DFT results

Q: What does r2SCAN meta-GGA give for the point defect In_{Al} in sapphire (alumina) (zero net charge)?
A: The off-centre shift of indium relative to the lattice site is 0.15 Å.

Task: estimate the r2SCAN meta-GGA result for the point defect In_{C} in C (carbon) [Fd-3m] (charge state +1, 2 unpaired electrons) (remark: rough, as its spin state depends on the k-points).
Answer: off-centre shift of indium relative to the lattice site 0.03 Å

Q: What does r2SCAN meta-GGA give for the point defect In_{Ge} in rutile germanium dioxide (charge state -1)?
A: The off-centre shift of indium relative to the lattice site is 0.00 Å.